corundum (Al₂O₃), Fᵢ center by DFT-r2SCAN → distance from the F atom to its nearest neighbour, Al (charge +3) 1.79 Å, distance from the F atom to its nearest neighbour, Al (charge +2) 1.80 Å